DFT results

MnCdBr$_{4}$, 2D form | PBE+U | maximum atom-resolved spin moment: 4.579 Bohr magnetons
chromium(III) oxychloride, neutral Cr vacancy in a sheet, simulation box of 24 atoms | LDA | net spin magnetization integrated over the cell: 18 Bohr magnetons | maximum atom-resolved spin moment: 2.519 Bohr magnetons
SnGeSi4O12 (C2) | PBE | ρ: 3.214 g/cc | mean distance to the closest neighbouring atom: 1.657 Å | cell length a: 14.41 Å | b-axis length: 4.981 Å | c-axis length: 9.121 Å | β (conventional cell): 128.5 deg
GaSc$_{5}$N$_{6}$ (P-3m1, no. 164), Hf substituting for Sc (site 3 of 3), sublattice concentration 1/20 | r²SCAN+D3(BJ) (remark: doubtful) | ΔE$_{sub}$: -0.31 eV